Sc₄TiIn₅ [P4/mmm, No. 123], (110) slab, 4.4 Å thick by PBEsol -> surface energy 1.13 J/m²
Ba₂VPO₇ [Cm, No. 8], neutral barium self-interstitial, 33-atom supercell by DD-RSH-CAM -> computed gap between filled and empty levels 5.854 eV, net spin moment of the cell 2 μB, largest spin moment on one atom 0.797 μB
Co₂PtAl₄ [C2/m, No. 12] by optB88-vdW -> computed band gap 0.00 eV
La₄N₂O [R-3m, No. 166], (11-20) slab, 7.2 Å thick by HSE06 (remark: doubtful: it includes the strain energy of another functional's geometry) -> surface energy 0.88 J/m²
Al₃PAsSb [C222₁, No. 20], (110) slab, 11.0 Å thick by r²SCAN+D3(BJ) -> electron affinity 4.08 eV
GaInAsSb [P2/m] by PBEsol -> density of states within about 0.4 eV of the Fermi level 0.210 states/eV per atom
MgV₂Ir₃ [P4/mmm, No. 123] by PBEsol (remark: without LO-TO splitting) -> highest zone-center phonon 308 cm⁻¹
PtMn [P4/mmm], Ag substituting for Mn, 1 in 16 by PBEsol -> substitution energy 1.00 eV